Task: estimate the ωB97X-D3(BJ) result for the reaction MoBr4(g) + Si2Cl6(g) → Mo(SiCl3)Br3(g) + SiBrCl3(g).
Answer: d(Mo-Br) for the reacting bond of reactant 1 2.36 Å, MBO of the reacting Mo–Br bond in reactant 1 1.17, net charge on the Mo atom in reactant 1 by Hirshfeld partitioning 0.49 e, interatomic distance of the second reactant's Si–Si bond involved in the reaction 2.31 Å, order of the reacting silicon-silicon bond in the second reactant from Mayer analysis 0.90 and Si Hirshfeld charge (reaction site, second reactant) 0.24 e